Compound, Symmetry, System, Theory, Remark, Result
clean (100) surface of ZrN, -, "etch step NF3(g) → 3 F (each on 1 Zr) + N (on 1 N and 2 Zr) (NF3 breaking its N-F bond), periodic surface cell, 1.36 nm² in area", r²SCAN+rVV10, not checked against measurements; no saddle was found, ETS − EIS 0.00 eV
oxygen vacancy near the Al2O3/GaN(0001) interface, -, "a-Al2O3/GaN(0001) Ga-face, interface 1, 3.6 Å into the a-Al2O3, site bonded to 3 Al", HSE06, one site in one model; this method missed its lab check, "isotropic part of the 27Al hyperfine tensor at the atom with the largest spin, charge state +1 650.2 MHz"
the reactant complex of the gas-phase ligand exchange Ir(CH2CHCH2)(CO)3 + BH3 → IrH(CO)3 + BH2CH2CHCH2, -, singlet, PBE0-D3(BJ)//ωB97X-D3(BJ), not checked against measurements, enthalpy relative to the separated reactants at 298 K -53.4 kJ/mol
β-Ga2O3, C2/m, "Al migration by the vacancy mechanism, path: the lowest for long-range travel along one line, on Ga's site, paired with a vacancy of Ga, charge -3", HSE06, depends on the cell's size; a rival form or path lies close; not checked against measurements, "minimum eigenvalue of ΔPij = Pij(saddle) − ⟨Pij(ground state)⟩, averaged over orientations, P being the elastic dipole tensor (positive for expansion) -0.7 eV; intermediate principal value of the saddle-point elastic dipole tensor relative to the orientation-averaged ground state (positive = expansive) 11.7 eV; largest eigenvalue of ΔPij = Pij(saddle) − ⟨Pij(ground state)⟩ averaged over orientations (positive for lattice expansion) 15.0 eV"
aqueous-phase reaction in which the ClO⁻ anion oxidizes the Si-H bond of a Si(SiH3)3-H cluster used to model silicon, -, "reactants plus 3 explicit H2O, etchant conc. 1 M, multistep oxidative route", r²SCAN-D4/SMD//B3LYP-D4, this method missed its lab check, "ΔG(separated reactants → reactant complex) at 25 °C 35.1 kJ/mol; ΔG‡(TS1) vs. separated reactants (Si–O formation, 25 °C) 60.0 kJ/mol; free energy of the adduct intermediate relative to the isolated reactants at 25 °C 47.4 kJ/mol; Gibbs energy of the second transition state relative to the separated reactants (H-O forms, Si-H breaks and O-Cl breaks, 25 °C) 50.5 kJ/mol; product-complex free energy at 25 °C, referenced to the free reactants -353.6 kJ/mol"
single Mo impurity in hydrogenated a-SiC with 42% H, -, "charge state q = 0, lowest-energy site per supercell, averaged over supercells", DD-PBE0 on r²SCAN geometries, not checked against measurements; the glass is a bond-switching model, E_sol vs. isolated Mo atom -2.73 eV
gas-phase dissociative ionization e⁻ + ZnCpMe → ZnMe⁺ + Cp + 2 e⁻, -, -, r²SCAN-D4//ωB97X-D3(BJ), not checked against measurements, thermochemical threshold at 0 K 10.37 eV
"β-Si3N4(0001) carrying NH2 at 6.0 per nm² and NH at 6.0 per nm², with 4.0 NH2 per nm² converted to F", -, "reaction NH2(surface) + 1/2 F2(g) → F(surface) + 1/2 N2(g) + H2(g), periodic surface cell, 1.50 nm² in area", r²SCAN+rVV10, not checked against measurements, "avg. reaction energy, zero to current coverage -2.87 eV"
Sr (single atom) / free-standing pristine 1L 1H-MoS2, -, -, rev-vdW-DF2 on r²SCAN+rVV10 geometries, the same calculation in r2SCAN+rVV10 missed its lab check, "binding energy at the global-minimum site with respect to the free atom, positive if bound 1.19 eV; relative energy of the permeation transition state (reference: isolated atom) 6.26 eV"
"HfO2 in the polar orthorhombic Pca2_1 structure with Zr replacing 75% of the cations, the dopants filling adjacent (001) cation planes of the polar phase in turn", -, "Zr24Hf8O64 supercell, zero stress", r²SCAN+rVV10, -, mean qB(Zr) 2.69 e; mean qB(Hf) 2.73 e; mean qB(O) -1.35 e
the aqueous oxidation of the Ge-H bond of GeH2(GeH3)-H (a cluster model of germanium) by peracetic acid, -, "3 further explicit waters, etchant at 1 mol/L, one-step oxidation", LC-ωPBE-D3(BJ)/SMD//B3LYP-D4, "this method missed its lab check; the change with temperature is unreliable; B3LYP-D4 and ωB97M-V disagree, so the saddle may be misplaced; ωB97M-V's barriers for Ge and SiGe are far above those from measured etch rates", log10(k_Eyring/s⁻¹) per bond at 80 °C with 1 mol/L etchant -10.5
reaction IrH(PF3)4(g) + 1/2 N2H4(g) → Ir(s) + 4 PF3(g) + NH3(g), -, -, CCSD(T) with measured sublimation enthalpies, -, ΔH(298 K) of reaction 1.59 eV
isolated slab with 8 metal-atom layers built from bulk ferroelectric Pca21 ZrO2 in the (001) orientation, -, "P along [001], double-sided H2O adsorption (2 per face) with 1 H⁺ removed at P+ and re-adsorbed at P−, all per 27 Å² cell", r²SCAN+rVV10, not checked against measurements, "eff. coordination no., cation layer 1 from the positive-polarization side 6.7; eff. coordination no., cation layer 2 from the positive-polarization side 6.8; eff. coordination no., cation layer 3 from the positive-polarization side 6.8; eff. coordination no., cation layer 4 from the positive-polarization side 6.8; eff. coordination no., cation layer 5 from the positive-polarization side 6.8; eff. coordination no., cation layer 6 from the positive-polarization side 6.8"
isolated neutral Zn–Hf atom pair, -, "lowest electronic state found, unrestricted calculation", scalar-relativistic r²SCAN, "spin-contaminated, so the true ground state's may differ", net number of unpaired electrons at 0.35 Å 2; net number of unpaired electrons at 2.2 Å 2; net number of unpaired electrons at 2.4 Å 2
rock-salt GaN co-doped with 8.33 at.% Ca and 8.33 at.% Hf (cation basis), -, "zero external stress, random alloy modelled by one Ga40Ca4Hf4N48 SQS", LDA, not checked against measurements, a-axis lattice parameter 4.281 Å
non-crystalline Ta2O5 with 4.7 surface OH groups per square nanometer, -, "inhibitor layer of bis(dimethylamino)dimethylsilane (bound by SiMe2(NMe2)2 + H* → SiC4H12N* + C2H7N), supercell area 1.27 nm², surface density 0.8 molecules per nm²", r²SCAN+rVV10, one patch of a glass that a learned potential made; the slab has a lower form, "surface coverage θ from the molecules' van der Waals radii 0.31; largest opening diameter 8.2 Å; average layer height above the surface, taken at the molecules' uppermost atoms 4.0 Å"
"Si(100)-(2×1) with 0.5 ML OH and 0.5 ML H, one of each per dimer, every OH on the same side of the dimer row", -, "reaction O-H* + Hf(NEtMe)4 → O-Hf(NEtMe)3* + HNEtMe (first ligand exchange), slab model with a 1.18 nm² lateral cell", HSE06-D3(BJ)//r²SCAN+rVV10, not checked against measurements; crowded by its periodic images, "energy of adsorption before reaction, with negative values for bound states -1.35 eV"
amorphous TiO2, -, "one H2O molecule, at one cell's lowest site, centred 2.31 Å from the nearest atom of the undisturbed glass, closest contact H to O 1.58 Å", rev-vdW-DF2 on r²SCAN+rVV10 geometries, "not checked against measurements; a learned potential made the glass; for the intact gas, which may also react with the glass", "E_sol (vs. free gas, < 0 if bound) -0.63 eV"
amorphous-phase InGaZnO4, -, "O atom (bonded to 2 In and 1 Ga; 2.87 Å from the defect) at an O vacancy holding one H (charge -1; as H on metal; the missing O was bonded to 3 In and 1 Zn; nearest metals Zn at 1.6 Å, In at 1.9 Å, In at 2.4 Å, In at 2.4 Å and Ga at 3.5 Å)", r2SCAN, "such values missed their lab check; a learned potential made the glass; metals trap two of the electrons, and in HSE06 such forms are almost never as stable as charge +1", C_Q(¹⁷O) 5.16 MHz; asymmetry parameter of the nuclear quadrupole interaction 0.58
a 2-atom Rh cluster on bare C54-TiSi2(001), -, "lowest form found, including any reaction with the surface", PBEsol, "the same calculation in r2SCAN+rVV10 missed its lab check; it reacts with the surface, and a lower structure may well be missing; the thin slab distorts; the surface is metastable, as it has a lower form", per-atom energy with the bulk metal as zero -0.50 eV; Eb/n relative to isolated gas-phase atoms (positive = bound) 7.17 eV
Cu, Fm-3m, "free-standing 2.32 nm thick (100) film, 13 atomic layers", r2SCAN, not checked against measurements, formation energy per atom relative to the parent bulk crystal at 0 K 0.105 eV/atom; surface excess energy based on nominal area at 0 K 1.70 J/m2
"H abstraction from adsorbed AlH2(N(CH3)3), giving AlH(N(CH3)3)* + H*, on Co(0001)", -, -, optB88-vdW//rev-vdW-DF2, the same calculation in rev-vdW-DF2 missed its lab check, activation energy from the adsorbed reactant 0.07 eV
reaction SiN(C(CH3)(NCH(CH3)2))(CH(CH3)2)* → iPr-amd* + Si* on Si-terminated NiSi2(111), -, "iPr-amd: N,N'-diisopropylacetamidinate", harmonic transition-state theory on optB88-vdW//rev-vdW-DF2, the same calculation in rev-vdW-DF2 missed its lab check on barriers, "log10 of the rate constant of the forward reaction in s⁻¹ at 200 °C 5.3; log10 of the rate constant of the forward reaction in s⁻¹ at 300 °C 6.8; log10 of the rate constant of the forward reaction in s⁻¹ at 400 °C 7.8; log10(k_rev/s⁻¹) at 300 °C, per site at unit coverages 3.0"
the gas-phase reaction Hf(NHEt)(NMe2)3 → Hf(NMe2)3 + NHEt, -, -, a collision-limit estimate on CCSD(T)//PBE0-D3(BJ), not checked against measurements, common logarithm of an upper bound on the high-pressure-limit rate constant in s⁻¹ at 200 °C -27.0; common logarithm of an upper bound on the high-pressure-limit rate constant in s⁻¹ at 300 °C -18.9; common logarithm of an upper bound on the high-pressure-limit rate constant in s⁻¹ at 400 °C -13.2